Computed values

PBEsol predicts that tetragonal ordered BaZr0.5Ti0.5O3 (P4mm, No. 99) (input geometry with Cm symmetry) has a volume of 13.8 A^3/atom.